First-principles data

| Crystal | Space group | System | Method | Remark | CBM effective mass [m0] | expt. |
|---|---|---|---|---|---|---|
| InAl2PAs2 | I-4m2 | +1.5% biaxial strain in the (001) plane, other dimensions held | r²SCAN | - | 0.13 | - |
| HfSiC2 | P3m1 | - | r²SCAN | - | 0.35 | - |
| cubic lithium antimonide | - | +1.6% isotropic strain within the (001) plane | r²SCAN | doubtful: the differences between the cells may be largely numerical noise or rounding | 0.36 | - |
| ordered Mg0.75Hg0.25Se | P-43m | - | mBJ | - | 0.23 | - |
| NaLi2Bi | Fm-3m | - | DFT-LDA | - | 0.25 | - |
| c-boron nitride | - | +2% isotropic strain within the (111) plane | non-SCC DFTB (tight binding) | - | 0.54 | - |
| wurtzite cadmium sulfide | P6_3mc | - | TASK | - | 0.22 | electron mass 0.21 m_e (average weighted mass) |
| Sr2ZnN2 | I4/mmm | +2.25% biaxial strain in the (001) plane | RPBE | - | 0.34 | - |
| magnesium oxide | - | - | PBE+D3(BJ) | - | 0.35 | - |
| Mg2SiGeO6 | R3 | - | GGA-PBEsol | - | 0.40 | - |
| rock salt strontium selenide | Fm-3m | -0.8% strain applied along the [110] axis | GGA-PBE | doubtful | 0.38 | - |
| wurtzite ZnTe | P63mc | - | DFT-LDA | - | 0.09 | ZnTe (F-43m): electron mass 0.12 m_e (weighted average over directions) |
| chalcopyrite copper gallium telluride | - | - | PBEsol+D3(BJ) | - | 0.05 | - |
| ordered Sn0.5Si0.5O2 | I-4 | - | r²SCAN | - | 0.59 | - |
| 3C-silicon carbide | F-43m | - | GFN1-xTB (tight binding) | - | 0.43 | electron mass 0.32 m_e (3C, conductivity) |
| lanthanum yttrium oxide | P3m1 | under 3 GPa | WC | - | 1.00 | - |
| magnesium metasilicate | R-3c | - | GGA-PBE | - | 0.37 | - |
| cubic diamond (carbon) | - | -1% isotropic strain within the (001) plane | GGA-PBEsol | - | 0.39 | unstrained C (diamond, Fd-3m): electron mass 0.386 m_e (single crystal, conductivity, time-resolved cyclotron resonance) |
| rock salt lithium chloride | - | +2.4% isotropic strain within the (001) plane | r²SCAN | - | 0.46 | - |
| CaGaGeH | P3m1 | - | GGA-PBEsol | doubtful: the gap is so narrow that the bands may be inverted | 0.22 | - |
| rock-salt NaCl | Fm-3m | at 6 GPa | revPBE | - | 0.39 | - |
| NaInO2 | R-3m | - | TASK | - | 0.37 | - |
| ordered Sc0.5In0.5N | R3m | - | revPBE | - | 0.21 | - |
| cristobalite-type boron phosphate | I-4 | - | optB86b-vdW | - | 0.58 | - |